DFT results

Task: estimate the DFT (r2SCAN) result for interstitial Ta in diamond cubic Si [Fd-3m] (charge +2, 3 unpaired electrons).
Answer: distance between Ta and its 4 nearest Si neighbours 2.49 Å, k_stretch(Ta–Si) for the 4 nearest Si atoms 7.7 eV/Å², Ta–Si distance (5th to 10th nearest Si atoms) 2.79 Å and Ta–Si stretching force constant for the 5th to 10th nearest Si atoms 3.1 eV/Å²